Computed values

Within transition-state theory on rev-vdW-DF2//r²SCAN+rVV10, the reaction C4H9S* + H2O → BuSH + OH* at a full inhibitor layer of butanethiol (bound by BuSH → C4H9S* + ½ H2; 6.1 per nm²) on bare (0001) face of cobalt (1.47 nm² cell, gas at 10 Pa) (remark: r2SCAN+rVV10 missed its lab check on layers' densities and losses; a higher saddle may lie on the way) is found to have a log10 of the reaction probability at 250 °C of -18.5. The reaction Hf(NO3)4 → HfN4O12* (scission of its N-O bond) on bare Mo(110) (1.12 nm² cell, gas at 10 Pa) was studied in transition-state theory on rev-vdW-DF2//r²SCAN+rVV10 (remark: this method missed its lab check on sticking probabilities; a lower, reacted state exists; an upper limit; no saddle was found), where its log10 of the reaction probability at 250 °C equals 0.0. The reaction O-H* + Ru(EtCp)2 → O-Ru(EtCp)* + EtCpH (Ru(EtCp)2 = bis(ethylcyclopentadienyl)ruthenium) at a full inhibitor layer of butanethiol (bound by BuSH + OH* → C4H9S* + H2O; 3.1 per nm²), less one molecule per cell, on amorphous Ta2O5 with 4.7 OH per nm² (1.27 nm² cell, gas at 10 Pa) was studied in transition-state theory on rev-vdW-DF2//r²SCAN+rVV10 (remark: not checked against measurements; no saddle was found; one patch of a glass that a learned potential made; the products lie above the transition state; the slab has a lower form; with estimated vibrations), where its log10 of the reaction probability at 250 °C equals -9.8. Within transition-state theory with Eckart tunneling on ωB97M-V//ωB97X-D3(BJ), the formation of RuH(OH)(CO)4 from Ru(CO)4 and H2O by gas-phase oxidative addition (remark: this method missed its lab check on rates; may be far slower at low pressure) is found to have a log10 P_rxn (per collision, T = 100 °C, high-pressure limit) of -14.2, a log10 P_rxn (per collision, T = 200 °C, high-pressure limit) of -12.2, a log10 P_rxn (per collision, T = 300 °C, high-pressure limit) of -10.8 and a log10 P_rxn (per collision, T = 400 °C, high-pressure limit) of -9.8.